Calculated properties

crystal & symmetry & method & mean atomic volume [Å³ per atom] \\
\hline
orthorhombic SrNiAuZn2 & Cmcm, orthorhombic & MACE-MPA-0 (machine-learned potential) & 20.1 \\
TiPt2S2Se4 & P3m1 & LDA & 19.1 \\